With r²SCAN+U, we obtain for K2USbO6 in Fm-3m an enthalpy of formation of -2.54 eV/atom.

Calculations on Rb2P3 in Fddd with r²SCAN+rVV10 yield a NN P–P separation of 2.16 Å and a nearest-neighbour Rb–P distance of 3.42 Å.

With r²SCAN+rVV10 shifted to the HSE06 gap, we obtain for Ba2SeS6 in P-1 a calculated offset of the absorption onset above the band gap of 0.11 eV, an optical absorption edge at 10 μm⁻¹ (direct transitions only) of 2.83 eV, a coefficient of direct absorption for 589 nm light of 0.61 per μm and an ideal solar cell efficiency η (thickness L = 0.5 μm, direct absorption) of 18.6 %.

With r²SCAN+U, we obtain for CuCrAsO6 in P42nm an enthalpy of formation of -1.39 eV/atom.